{"compound": "rock-salt vanadium monocarbide", "system": "titanium-for-vanadium substitution, 1 in 16", "method": "optB88-vdW", "density of states within about 0.4 eV of the Fermi level [states/eV per atom]": 0.567}